Calculated properties

Crystal, System, Theory, Remark, Result
(101)-oriented α-cristobalite SiO2 with surface concentrations of 2.4 × 10¹⁴ OSi(CH3)3/cm² and 2.4 × 10¹⁴ OH/cm², "surface Si atom (bonded to O and 2 C, and to O of the adsorbate; 1.2 Å below the adsorbate-free surface's top heavy atom) beside reacted tBuCOOH (turned into C6H13O2 (with CH3 from the slab, on Si)), adsorbed at a surface density of 0.61 × 10¹⁴ per cm²", HSE06 ΔSCF on r2SCAN+rVV10 geometries, "its lab check passed, but had no case like this; one of several forms of this termination; other products may be lower", "Si 2p3/2 core ionization energy (relative to the vacuum level of the surface with no adsorbate, calibrated using one experimental peak) 106.55 eV; ΔBE(Si 2p3/2) vs. the substrate peak -1.32 eV"
Ni on S's site in free-standing monolayer 2H-MoS2, -, dielectric-dependent range-separated hybrid r2SCAN, -, q at E_F = E_VBM + E_g/2 0.00 e; upper limit of the stable charge-state range 1 e; q_min (stable charge states) -1 e
gaseous GaMeEt, name: ethyl(methyl)gallium, r2SCAN-D4//ωB97X-D3(BJ), not checked against measurements, vertical ionization potential 6.96 eV; adiabatic ionization energy 5.93 eV; vertical first electron affinity 0.52 eV; adiabatic electron affinity 0.92 eV; VDE of the anion 1.17 eV
non-crystalline InGaZnO4 formed by cooling at 3 kelvin per picosecond, "O atom (bonded to 1 Ga and 2 Zn; 2.77 Å from the defect) at interstitial H (charge -1; as a hydroxyl; nearest metals Ga at 2.2 Å, In at 2.5 Å, Zn at 2.6 Å, Ga at 2.7 Å and Ga at 2.8 Å)", HSE06 on r2SCAN geometries, "such values missed their lab check; a learned potential made the glass; it may ionize in a larger cell; metals trap two of the electrons, and in HSE06 such forms are almost never as stable as charge +1; includes a lasting rearrangement of the glass", ¹⁷O quadrupole coupling constant (C_Q) 4.48 MHz